Simulation summary

compound  system  functional  remark  isotropic ²⁷Al hyperfine coupling a [MHz]  axial ²⁷Al hyperfine coupling b (A∥ = a + 2b) [MHz]
corundum (aluminum oxide)  N_O-N_O associate, charge +2, spin 1, about C1 symmetry, nucleus: Al with 5 O at 1.85 to 1.97 Å and 1 N at 2.01 Å, 2.79 Å from the atom with the most spin  r2SCAN on HSE06 geometries  the isotropic part lacks core polarization  27.6  4.02